Ag4Au4SeS3 [Cm] by optB86b-vdW (remark: doubtful: it includes the strain energy of another functional's geometry) -> mixing energy relative to AgAuS and AgAuSe in the P21/m structure 4.673 meV per atom